When a 4-atom Ti cluster on monolayer WSe2 (lowest form found, unreacted with the surface) is calculated with r2SCAN+rVV10 (remark: this method missed its lab check), the binding energy per atom against isolated adatoms (positive if bound) is 1.21 eV, the energy per atom relative to the bulk metal is 2.12 eV, the binding energy per atom against free atoms (positive if bound) is 2.75 eV and the energy to split into adsorbed clusters of 2 and 2 atoms is 3.04 eV.